Simulation summary

Calculations on N2NbV (Pmm2) (+1.6% biaxial strain in (001), no Poisson relaxation) with WC yield a density of states within about 0.2 eV of the Fermi energy of 0.135 states/eV per atom.
With PET-OMAD-S (machine-learned potential), we obtain for MoO12Re3 (P4/mmm) (remark: without LO-TO splitting) a highest-frequency Γ mode without LO–TO splitting of 944 cm-1.